First-principles data

* Si substituting for C close to the interface between SiO2 and 4H-SiC(11-20), in 4H-SiC, 2.0 Å from interface 2, site coordinated by 4 Si: r²SCAN (remark: one site in one model; a metastable level in HSE06; the same calculation in HSE06 missed its lab check) (+1/0) charge transition level above the VBM of 4H-SiC 0.22 eV